First-principles data

gaseous RuF(CO)3, name: tricarbonylfluororuthenium by ωB97X-D3(BJ) → d(Ru–F) 1.971 Å, distance from the Ru centre to the nearest ligand C atom 1.872 Å, longest center-to-ligand Ru–C distance 1.980 Å, minimum bond angle θ(C–Ru–C) 91 °, largest angle subtended at Ru by two C atoms 178 °, smallest angle between Ru–C and Ru–F bonds at the same Ru atom 89 °